Simulation summary

Within PET-MAD-S 1.6+D3(BJ) (machine-learned potential), monoclinic BiSbSeTe2 in Cm, No. 8 (-1% (001) biaxial strain) is found to have a volume of 31.5 Å³/atom.
rhombohedral In2PAs in R-3m, No. 166 was studied in DFT-PBEsol, where its volume equals 21.5 Å³/atom.